DFT results

PdAu₂Zn₄ (space group Cmmm, orthorhombic) by DFT (r2SCAN) → EFG tensor eigenvalue V_zz for Pd 5.51 ×10²¹ V/m², η of the EFG at Pd 0.45, magnitude of the Pd quadrupole coupling constant 87.9 MHz, highest Pd NQR frequency 25.4 MHz